harmonic transition-state theory on optB88-vdW//rev-vdW-DF2 run on CHNH2* → CHNH* + H* on Mo(321) (remark: the same calculation in rev-vdW-DF2 missed its lab check on barriers) finished: log10 k_fwd (s⁻¹) at 200 °C = 5.5, log10 k_fwd (s⁻¹) at 300 °C = 6.8, log10 k_fwd (s⁻¹) at 400 °C = 7.7, log10 kb (s⁻¹ per site, unit coverages) at 300 °C = -3.5
harmonic transition-state theory on rev-vdW-DF2 run on CF2O* → CFO* + F* on Ru(0001) (remark: this method missed its lab check on barriers) finished: log10 k_fwd (s⁻¹) at 200 °C = 11.8, log10 k_fwd (s⁻¹) at 300 °C = 11.9, log10 k_fwd (s⁻¹) at 400 °C = 12.0, log10 kb (s⁻¹ per site, unit coverages) at 300 °C = 3.0, log10 γ at 300 °C, γ = reaction probability per gas-surface collision = 0.0
harmonic transition-state theory on RPBE//rev-vdW-DF2 run on CH3NHCH2* → CH3NHCH* + H* on Rh(111) finished: log10 k_fwd (s⁻¹) at 200 °C = 8.0, log10 k_fwd (s⁻¹) at 300 °C = 8.9, log10 k_fwd (s⁻¹) at 400 °C = 9.5, log10 kb (s⁻¹ per site, unit coverages) at 300 °C = 7.7
harmonic transition-state theory on optB88-vdW//rev-vdW-DF2 run on SiHF3* → SiF3* + H* on W(110) (remark: the same calculation in rev-vdW-DF2 missed its lab check on barriers; it probably has a faster way to split; no saddle was found on the path) finished: log10 k_fwd (s⁻¹) at 200 °C = 12.3, log10 k_fwd (s⁻¹) at 300 °C = 12.5, log10 k_fwd (s⁻¹) at 400 °C = 12.7, log10 kb (s⁻¹ per site, unit coverages) at 300 °C = 0.4, log10 γ at 300 °C, γ = reaction probability per gas-surface collision = -0.5
harmonic transition-state theory on RPBE//rev-vdW-DF2 run on the reaction SiI2N(CH3)2* → N(CH3)2* + SiI2* on Si-terminated C54-TiSi2(111) finished: log10 k_fwd (s⁻¹) at 200 °C = 9.1, log10 k_fwd (s⁻¹) at 300 °C = 9.9, log10 k_fwd (s⁻¹) at 400 °C = 10.5, log10 kb (s⁻¹ per site, unit coverages) at 300 °C = 10.8
harmonic transition-state theory on RPBE//rev-vdW-DF2 run on reaction Al(acac)* → Al* + acac* on Al-terminated θ-CuAl2(001) precovered with 10.9 O per nm², 1.46 nm² cell, acac: acetylacetonate (remark: the surface itself rearranges; the layer rearranges into a lower form than its reference; the layer has a lower arrangement that the search missed; the saddle has no imaginary mode on a rigid slab; counts from the reactant's rearranged layer; the top may be too high, as its layer is in a higher form than the reactant's; may include a further rebuilding of the surface; the barrier may be too low, as DFT didn't follow the whole path) finished: log10 k_fwd (s⁻¹) at 200 °C = -15.7, log10 k_fwd (s⁻¹) at 300 °C = -10.7, log10 k_fwd (s⁻¹) at 400 °C = -7.2
harmonic transition-state theory on optB88-vdW//rev-vdW-DF2 run on reaction Mo(N(CH3)2)2* → Mo(N(CH3)2)* + N(CH3)2* on Si-terminated tetragonal MoSi2(112) (remark: the same calculation in rev-vdW-DF2 missed its lab check on barriers; no saddle was found on the path) finished: log10 k_fwd (s⁻¹) at 200 °C = 3.7, log10 k_fwd (s⁻¹) at 300 °C = 5.5, log10 k_fwd (s⁻¹) at 400 °C = 6.7, log10 kb (s⁻¹ per site, unit coverages) at 300 °C = 6.4
harmonic transition-state theory on optB88-vdW//rev-vdW-DF2 run on CH3O(ads) → HCHO(ads) + H(ads) on Si-terminated tetragonal WSi2(112) (remark: the same calculation in rev-vdW-DF2 missed its lab check on barriers) finished: log10 k_fwd (s⁻¹) at 200 °C = -4.7, log10 k_fwd (s⁻¹) at 300 °C = -1.7, log10 k_fwd (s⁻¹) at 400 °C = 0.4, log10 kb (s⁻¹ per site, unit coverages) at 300 °C = 1.1
harmonic transition-state theory on rev-vdW-DF2 run on reaction Ti(N(CH3)2)2(C2H5)Cl* + H* → Ti(N(CH3)2)2Cl* + C2H6* on Al-terminated Al3Ti(110) (remark: this method missed its lab check on barriers) finished: base-10 logarithm of the per-site forward rate constant in s⁻¹ at 200 °C and unit coverages = 7.5, base-10 logarithm of the per-site forward rate constant in s⁻¹ at 300 °C and unit coverages = 8.6, base-10 logarithm of the per-site forward rate constant in s⁻¹ at 400 °C and unit coverages = 9.4, log10 kb (s⁻¹ per site, unit coverages) at 300 °C = -1.3
harmonic transition-state theory on r²SCAN+rVV10//rev-vdW-DF2 run on surface reaction IrHCl2(ads) + H(ads) → IrCl2(ads) + H2(ads) on Ir(111) (remark: the same calculation in rev-vdW-DF2 missed its lab check on barriers; only an estimate, as no saddle converged) finished: base-10 logarithm of the per-site forward rate constant in s⁻¹ at 200 °C and unit coverages = -1.8, base-10 logarithm of the per-site forward rate constant in s⁻¹ at 300 °C and unit coverages = 1.3, base-10 logarithm of the per-site forward rate constant in s⁻¹ at 400 °C and unit coverages = 3.5
harmonic transition-state theory on r²SCAN+rVV10//rev-vdW-DF2 run on the reaction Mo((CH3)3CN)(NH)* → Mo((CH3)3CN)N* + H* on Mo/N-terminated β-Mo2N(001) (remark: the same calculation in rev-vdW-DF2 missed its lab check on barriers; the program warned about an electronic state) finished: log10 k_fwd (s⁻¹) at 200 °C = -1.9, log10 k_fwd (s⁻¹) at 300 °C = 0.7, log10 k_fwd (s⁻¹) at 400 °C = 2.5, log10 kb (s⁻¹ per site, unit coverages) at 300 °C = 3.9
harmonic transition-state theory on optB88-vdW//rev-vdW-DF2 run on loss of one N(CH3)2 ligand from Al(N(CH3)2)2F* to form Al(N(CH3)2)F* and N(CH3)2* on aluminum-terminated Al3Ta(110) (remark: the same calculation in rev-vdW-DF2 missed its lab check on barriers) finished: log10 k_fwd (s⁻¹) at 200 °C = 2.8, log10 k_fwd (s⁻¹) at 300 °C = 4.6, log10 k_fwd (s⁻¹) at 400 °C = 5.9, log10 kb (s⁻¹ per site, unit coverages) at 300 °C = 7.9, log10 γ at 300 °C, γ = reaction probability per gas-surface collision = 0.0
harmonic transition-state theory on optB88-vdW//rev-vdW-DF2 run on surface reaction TiI4* + AlH3* → AlH3I* + TiI3* on the Al-terminated γ-TiAl(110) surface (remark: the same calculation in rev-vdW-DF2 missed its lab check on barriers; an adsorbed state has a lower form, perhaps behind a barrier; only an estimate, as no saddle converged; further bonds break past the saddle) finished: base-10 logarithm of the per-site forward rate constant in s⁻¹ at 200 °C and unit coverages = 11.3, base-10 logarithm of the per-site forward rate constant in s⁻¹ at 300 °C and unit coverages = 11.3, base-10 logarithm of the per-site forward rate constant in s⁻¹ at 400 °C and unit coverages = 11.3
harmonic transition-state theory on optB88-vdW//rev-vdW-DF2 run on cyclo[CH2CH2CH2CH2CH]_ads → cyclo[CH2CH2CH2CHCH]_ads + H_ads at the nickel (111) surface (remark: the same calculation in rev-vdW-DF2 missed its lab check on barriers) finished: log10 k_fwd (s⁻¹) at 200 °C = 12.2, log10 k_fwd (s⁻¹) at 300 °C = 12.4, log10 k_fwd (s⁻¹) at 400 °C = 12.5, log10 kb (s⁻¹ per site, unit coverages) at 300 °C = 7.3
harmonic transition-state theory on optB88-vdW//rev-vdW-DF2 run on AlH2(CH3)(ads) → AlH2(ads) + CH3(ads) on mixed-terminated (Al/Ir) IrAl(110) (remark: the same calculation in rev-vdW-DF2 missed its lab check on barriers; a bond is so stretched that an adsorbate may be little more than its pieces; the barrier may be far too high, as the path may not begin at the reactant's lowest pose) finished: log10 k_fwd (s⁻¹) at 200 °C = -2.2, log10 k_fwd (s⁻¹) at 300 °C = 0.2, log10 k_fwd (s⁻¹) at 400 °C = 1.9, log10 kb (s⁻¹ per site, unit coverages) at 300 °C = 6.2
harmonic transition-state theory on rev-vdW-DF2 run on Pt(CH3)(CO)2 dissociation into Pt(CH3)(CO) and CO on the Si-terminated (011) surface of PtSi (lattice axes b < a < c) (remark: this method missed its lab check on barriers) finished: log10 k_fwd (s⁻¹) at 200 °C = 10.8, log10 k_fwd (s⁻¹) at 300 °C = 11.2, log10 k_fwd (s⁻¹) at 400 °C = 11.6